columbite-type zinc metavanadate; r²SCAN; electron effective mass along b: 3.8 m_e; electron effective mass me* along the c direction: 3.9 m_e; electron effective mass me* along the a direction: 8.6 m_e
Np3PaRb4Te8 (space group R-3m), 237Np Mössbauer spectrum; r²SCAN+rVV10; neptunium isomer shift referenced to NpAl2: 25 mm/s
AsCl5Tl2 (space group I4mm); HSE; calculated band-gap energy: 3.95 eV
lutetium cobalt oxide perovskite (space group Pnma); HSE; calculated band-gap energy: 3.23 eV